compound & space group & system & theory & remark & result \\
\hline
amorphous In-Ga-Zn-O (In:Ga:Zn = 3:2:1) & - & Ga atom (bonded to 4 O; 2.36 Å from the defect) at interstitial H (charge -1; as a hydroxyl; nearest metals Ga at 2.4 Å, In at 2.5 Å, In at 2.8 Å, In at 3.0 Å and In at 3.6 Å) & HSE06 on r²SCAN geometries & such values missed their lab check; a learned potential made the glass; it may ionize in a larger cell; metals trap two of the electrons, and in HSE06 such forms are almost never as stable as charge +1 & ⁷¹Ga quadrupole coupling constant (C_Q) -20.4 MHz \\
amorphous In-Ga-Zn-O (In:Ga:Zn = 1:3:6) & - & Zn atom (bonded to 4 O; 2.98 Å from the defect) (the lower in shift of 2 such) at interstitial H (charge -1; as H on metal; nearest metals In at 1.8 Å, Zn at 1.9 Å, Zn at 2.5 Å, Zn at 3.0 Å and Zn at 3.0 Å) & DFT-r2SCAN & not checked against measurements; a learned potential made the glass; usually not the lowest form at this charge; without the cell's charged background, about 0.2 eV higher per unit of positive charge; with the core hole its sign may differ & initial-state Zn 1s core-level binding energy shift relative to the Zn average in the defect-free film -0.27 eV; initial-state ΔBE(Zn 1s) vs. the same atom without the defect -0.05 eV \\
Rh-doped stepped Mo(321) (one dopant atom on the Mo site 2.3 Å below the surface) & - & - & r²SCAN+rVV10 on rescaled rev-vdW-DF2 geometries & the same calculation in rev-vdW-DF2 missed its lab check on pure metals & Rh-for-Mo substitution energy vs. solid rhodium and molybdenum 0.90 eV; segregation energy ΔE_seg referenced to a like site 4.0 Å beneath the surface (negative values favour this site) 0.37 eV \\
bilayer of SnSSe (S-Sn-Se from the bottom) on GaSe sliding from AbbA BcA to AbbA CaB stacking & - & stacking written from the bottom layer up, anion sites capitalized, lattice mismatch fully accommodated by strain & DFT (LDA) & not checked against measurements & peak interlayer shear stress (out of AbbA BcA stacking) 437 MPa \\
wurtzite AlN & P63mc & Pd dopant on an Al site, charge -3, atom: Al with 4 N at 1.84 to 1.98 Å and 1 Pd at 2.58 Å, 2.6 Å from the defect & DFT-r2SCAN & - & Al Bader charge q (ground state) 2.39 e; change in Al Bader charge relative to the perfect crystal -0.01 e \\
reaction Sc(Me-amd)(Cp)* → Sc(Me-amd)* + (Cp)* on Sc/Si-terminated ScSi(010) (axes c < a < b) & - & Me-amd: N,N'-dimethylacetamidinate & optB88-vdW//rev-vdW-DF2 & this method puts whole depositions too far uphill & energy change of the surface reaction, each species adsorbed on its own 1.20 eV \\
β2 phase of the otherwise clean InAs(001)-(2×4) surface & - & reaction AsH2C(CH3)3(g) + Cl* → AsHC(CH3)3* + HCl(g) (exchange with a surface group; the molecule's H atom bonds to the surface group's Cl atom, and the rest of the molecule stays on the surface) at a surface In atom at the trench's edge, As-H at a neighbouring site, 2.96 nm² periodic surface cell & r²SCAN+rVV10 & not checked against measurements; a lower path may exist; the saddle may be that of another motion & activation energy with respect to the adsorbed reactant 1.34 eV; ETS − E(separated reactants) 0.29 eV; backward barrier from the adsorbed products 0.03 eV; Ea,overall incl. desorption (largest energy increase from any state to a later one) 1.91 eV \\
TiSi & Pnma & anti-site disordering, long-range order parameter S = 0.75 (S = 1 fully ordered, S = 0 fully random), ferromagnetic starting moments & DFT-PBEsol & the lattice partly rebuilt itself on relaxing; a cell changed shape, which a film might not allow; relaxed without spin & ρ 4.22 g/cm³; volume change relative to the perfect crystal with the same number of lattice sites (uncertainty at least 0.5 percentage points) 3.0 % \\